Compound  Space group  System  Method  Remark  Result
phosphorus-doped 4H-SiC (P6_3mc) containing 1.3×10²¹ cm⁻³ of substitutional P_Si (2.78% of that sublattice)  -  periodic array of neutral dopants, site beside 4 C (quasi-cubic), at the undoped r2SCAN lattice, site symmetry 3m, no spin-orbit coupling  r²SCAN  not checked against measurements; another form is close in energy, and other methods may prefer it  impurity potential seen by electrons 0.40 eV from E$_C$ at a crystal momentum transfer of 0.79 Å⁻¹ (rms matrix element × V$_{cell}$) 24 eV Å³
a-InGaO (In:Ga = 3:1)  -  O atom (bonded to 2 In and 1 Ga; 2.23 Å from the defect) at interstitial H (charge +1; as a hydroxyl; nearest metals In at 2.5 Å, In at 2.7 Å, In at 2.7 Å, In at 2.9 Å and In at 3.2 Å)  HSE06 on r2SCAN geometries  such values missed their lab check; a learned potential made the glass  oxygen-17 quadrupolar coupling C_Q 5.05 MHz
rock salt AlN with Zn on 12.5% of the cation sites and compensating vacancies on 4.17% of the N sites  -  stress-free, one quasi-random Al42Zn6N46 cell  r2SCAN+rVV10  -  Q$_{Bader}$(Al), mean 2.53 e; Q$_{Bader}$(Zn), mean 1.14 e; Q$_{Bader}$(N), mean -2.46 e
As-substituted 3C-SiC (F-43m) at a doping level of 1.5×10²¹ atoms/cm³ (3.12% of C lattice positions)  -  periodic array of neutral dopants, at the undoped r2SCAN lattice, no spin-orbit coupling  r²SCAN  the same calculation in HSE06 missed its lab check  Drude effective mass of the dopant-free host with as many conduction electrons, modelled with rigid bands 0.372 m_0; unscreened plasma energy E$_p$ for an equal density of conduction electrons in the frozen band structure of the undoped crystal 2.37 eV
a-InGaO (In:Ga = 1:1)  -  O atom (neighbours Ga at 1.88 Å (which has 4 O), In at 2.21 Å (6 O), In at 2.22 Å (6 O), In at 2.36 Å (6 O)), defect-free, quenched sample 3  r²SCAN  not checked against measurements; a learned potential made the glass  O 1s binding energy shift in the initial-state approximation, relative to the O mean in the pristine film 0.60 eV
α-Al$_2$O$_3$  R-3c  bismuth substituting for aluminum, in its lowest form at each charge  DD-r2SCAN  not checked against measurements  lowest principal value of the force dipole tensor at defect charge q = 0 (positive when it dilates the crystal) 18.7 eV; intermediate eigenvalue of the elastic dipole tensor in charge state 0 (positive for lattice expansion) 33.8 eV; largest principal value of the elastic dipole tensor in charge state 0 (positive for lattice expansion) 33.8 eV
4H-SiC  P6$_3$mc  fluorine substituting for carbon, on the 2b site with 4 Si neighbours at a mean 1.88 Å  r2SCAN with HSE06 band edges  a charge may not be stable  lower end of the stable charge-state range -1 e
decomposition of adsorbed MoO(HCl)(NH$_2$)Cl to adsorbed MoO(NH$_2$)Cl and HCl over the Mo/N-terminated (001) surface of β-Mo$_2$N  -  -  rev-vdW-DF2  this method puts whole depositions too far uphill  reaction energy with each species adsorbed separately -0.27 eV